DFT results

| Formula | Symmetry | Method | Atomic volume [A^3/atom] |
|---|---|---|---|
| Cd<sub>3</sub>MgTe<sub>6</sub>Zn<sub>2</sub> | Cm | r2SCAN | 32.7 |
| FHLa<sub>2</sub>Se<sub>2</sub> | P-6m2 | r2SCAN | 20.6 |